DFT results

Task: estimate the PBEsol result for AlIrRh [Fmmm].
Answer: atomic volume 14.9 Å^3/atom